Calculated properties

| crystal | space group | functional | density of states within about 0.2 eV of the Fermi energy [states/eV per atom] |
|---|---|---|---|
| orthorhombic Cd3Ga5 | Pmm2 | r²SCAN | 0.336 |